According to r²SCAN, tetragonal Sr$_2$HfPt$_4$Ga$_3$ (P$\bar{4}$m2, #115) has a formation energy from the elements of -1.0 eV atom⁻¹.
At the r2SCAN-L level, trigonal Bi$_2$S$_2$ICl (P3m1, #156) (remark: doubtful: it includes the strain energy of another functional's geometry) shows a formation energy from the elements of -0.7 eV atom⁻¹.
According to PET-OMat-S (machine-learned potential), BSiAsN4 (R3) has a formation energy from the elements of -0.5 eV atom⁻¹.
At the HSE06 level, monoclinic InGa$_3$Al$_4$As$_8$ (C2, #5) shows a formation energy from the elements of -0.5 eV atom⁻¹.
At the BLYP level, HfIr5Al4 (P4/mmm) (remark: doubtful: it includes the strain energy of another functional's geometry) shows a formation energy from the elements of -1.0 eV atom⁻¹.
According to PBEsol, trigonal V$_3$Mo$_2$Cr$_4$ (P$\bar{3}$m1, #164) has a formation energy from the elements of -0.1 eV atom⁻¹.
At the HSE06 level, orthorhombic RbCuMgS$_2$ (Cmme, #67) shows a formation energy from the elements of -1.1 eV atom⁻¹.
At the SCAN+rVV10 level, hexagonal GaAlTe$_2$ (P$\bar{6}$m2, #187) shows a formation energy from the elements of -0.4 eV atom⁻¹.